Simulation summary

At the HSE06 level, an arsenic-for-bismuth substitution (AsBi) in Bi1 N2 Sn1 Ti4 (P-6m2) (1 out of 4) (remark: doubtful) shows a substitution energy of -1.34 eV.

According to r2SCAN, Co substituting for Cr (site 2 of 2) in Cr4AuGeC2 (P-6m2) (1 in 16) (remark: doubtful: the cells may be in different spin or electronic states, so their differences needn't come from the stated change) has a substitution energy of -2.75 eV.

At the MACE-MPA-0 (machine-learned potential) level, a gallium-for-tin substitution (GaSn) (10-fold site) in Ag1 Pd2 Sn4 (R-3m) (1 out of 16) shows a substitution energy of -0.11 eV.

According to SevenNet-l3i5 (machine-learned potential), Ca substituting for Mg in MgLaCuZn (F-43m) (1 in 8) has a substitution energy of 0.50 eV.

At the LDA level, Mg substituting for Ni in NiSi (Pmmn) (1 in 16) (remark: doubtful: it includes the strain energy of another functional's geometry) shows a substitution energy of 3.01 eV.

At the HSE06 level, a sulfur-for-oxygen substitution (SO) (next to 2 Nb) in tetragonal KNbO3 (1 out of 24) shows a substitution energy of 4.11 eV.

According to GAM, a silicon-for-bismuth substitution (SiBi) in Bi2 Fe1 O6 (P42/mnm) (1 out of 8) (remark: doubtful: it includes the strain energy of another functional's geometry) has a substitution energy of -2.64 eV.

According to BEEF-vdW, a cerium substitutional (CeW) in α-W (1 out of 32) has a substitution energy of 2.75 eV.

According to PBEsol, a tellurium-for-sulfur substitution (Te_S) (site 2 of 3) in S8 V5 (C2/m) (1 out of 16) has a substitution energy of 1.27 eV.

According to optB88-vdW, a sulfur-for-oxygen substitution (SO) (site 2 of 3) in ordered Hf0.25Ti0.75O2 (Immm) (1 out of 32) (remark: doubtful: it includes the strain energy of another functional's geometry) has a substitution energy of 4.56 eV.

According to HSE06, Co substituting for Ni (next to 8 Ni and 4 V) in V4Ni5 (I4/mmm) (1 in 15) has a substitution energy of 0.86 eV.

According to PBEsol, a gallium-for-titanium substitution (GaTi) in S4 Sn1 Ti1 (I-4) (1 out of 5) has a substitution energy of 2.61 eV.

At the r2SCAN+D3(BJ) level, a sulfur-for-selenium substitution (SSe) (site 2 of 4) in 6R-TaSe2 (R3m) (1 out of 16) shows a substitution energy of -0.64 eV.

According to r2SCAN+SOC, a silicon-for-indium substitution (SiIn) in In1 Pd2 Zn1 (P4/mmm) (1 out of 8) (remark: doubtful: it includes the strain energy of another functional's geometry) has a substitution energy of 0.59 eV.

At the PBEsol level, a germanium-for-aluminum substitution (GeAl) (site 3 of 3) in Ag3 Al4 Ba2 Sn1 (C222) (1 out of 12) (remark: doubtful) shows a substitution energy of -0.31 eV.

At the HSE06 level, a sulfur-for-arsenic substitution (SAs) in As2 K2 Si1 (Ibam) (1 out of 12) shows a substitution energy of 0.21 eV.

At the HSE06 level, a beryllium-for-cadmium substitution (BeCd) in zinc-blende CdS (1 out of 16) (remark: doubtful: it includes the strain energy of another functional's geometry) shows a substitution energy of -0.33 eV.

According to r2SCAN+SOC, a vanadium-for-niobium substitution (site 2 of 4) in C1 Mo1 N4 Nb4 (P3m1) (1 out of 16) (remark: doubtful: it includes the strain energy of another functional's geometry) has a substitution energy of 0.35 eV.

According to HSE06, a niobium-for-indium substitution (NbIn) in 3R-CuInO2 (1 out of 7) (remark: doubtful: it includes the strain energy of another functional's geometry) has a substitution energy of -0.76 eV.

According to PET-OMAD-S+D3(BJ) (machine-learned potential), a lead-for-antimony substitution (PbSb) in Bi2 S3 Sb2 (R-3m) (1 out of 8) has a substitution energy of 0.37 eV.

At the LDA level, an iron-for-iridium substitution (FeIr) (next to 3 Al and 6 Th) in Al1 Ir1 Th1 (P31m) (1 out of 9) (remark: doubtful: it includes the strain energy of another functional's geometry) shows a substitution energy of 1.73 eV.

At the OFR2 level, a magnesium-for-cobalt substitution (MgCo) in Co1 Ta2 (I4/mcm) (1 out of 8) (remark: doubtful: it includes the strain energy of another functional's geometry) shows a substitution energy of 3.23 eV.

According to r2SCAN+D3(BJ)-ATM, a zirconium-for-niobium substitution (ZrNb) in Au2 Nb1 (I4/mmm) (1 out of 9) has a substitution energy of -1.05 eV.

At the PET-OMAD-S (machine-learned potential) level, a germanium-for-indium substitution (GeIn) (site 1 of 2) in In3 Te4 (R-3m) (1 out of 12) (remark: doubtful: it includes the strain energy of another functional's geometry) shows a substitution energy of 0.52 eV.

According to r2SCAN+rVV10, an oxygen-for-chlorine substitution (OCl) in Cd1 Cl2 S1 Sn1 (Cmcm) (1 out of 12) has a substitution energy of 0.97 eV.

According to PET-OMat-S (machine-learned potential), a rhodium-for-magnesium substitution (RhMg) in wurtzite MgTe (1 out of 18) has a substitution energy of 3.28 eV.

At the r2SCAN level, a lithium-for-zinc substitution (LiZn) in Ag1 Si2 Sr1 Zn1 (I-4m2) (1 out of 5) shows a substitution energy of -0.30 eV.

At the MACE-MPA-0 (machine-learned potential) level, an indium-for-thallium substitution (InTl) in F6 Na1 Rb2 Tl1 (Fm-3m) (1 out of 4) shows a substitution energy of -2.91 eV.

At the r2SCAN+rVV10 level, Cr substituting for Bi in Ba2BiTaO6 (C2/m) (1 in 4) shows a substitution energy of -2.40 eV.

According to r2SCAN, a zinc-for-lithium substitution (ZnLi) (site 2 of 2) in Al1 Ga2 Li3 O6 (C2/m) (1 out of 12) has a substitution energy of 5.03 eV.

According to HSE06, a sodium-for-lead substitution (NaPb) (site 1 of 3) in Pb6 Se5 Te1 (P-3m1) (1 out of 18) (remark: doubtful: it includes the strain energy of another functional's geometry) has a substitution energy of -0.41 eV.

According to PBEsol, a hafnium-for-ruthenium substitution (HfRu) in pyrite-type RuO2 (1 out of 8) has a substitution energy of -5.57 eV.